Calculations on a Cl dopant on an O site complexed with a Ga dopant on an Al site in alpha-Al2O3 (charge 0, spin 1/2, about C1 symmetry, nucleus: Al with 5 O at 1.78 to 2.00 Å and 1 Cl at 2.13 Å, 4.18 Å from the atom with the most spin) with PBEsol on HSE06 geometries (remark: this charge is never the stable one) yield an aluminum-27 nuclear quadrupole coupling eQV_zz/h of -4.59 MHz and a Voronoi atomic spin population ρ of 0.005 electrons.
With r2SCAN on HSE06 geometries, we obtain for a Be dopant on an Al site complexed with a Ge dopant on an Al site in w-AlN (charge -1, spin 1/2, about Cs symmetry, nucleus: Al with 4 N at 1.86 to 1.90 Å, 3.16 Å from the atom with the most spin, mean of 2 alike) (remark: this charge is never the stable one) an aluminum-27 nuclear quadrupole coupling eQV_zz/h of 1.79 MHz and a Voronoi atomic spin population ρ of 0.011 electrons.